Calculated properties

Q: What does DFT-r2SCAN give for O6 Sr3 W1 (C2/m) (+1% (010) biaxial strain)?
A: The volume is 15.1 Å³/atom.

Q: What does DFT-r2SCAN give for La2 O2 P2 Pd1 Zn1 (P-4m2)?
A: The volume is 17.9 Å³/atom.

Q: What does r2SCAN+D3(BJ) give for Hf3ZrSe8 (R-3m)?
A: The volume is 25.8 Å³/atom.

Q: What does PET-OMat-S (machine-learned potential) give for Ge5Si4C3 (Pm)?
A: The volume is 16.6 Å³/atom.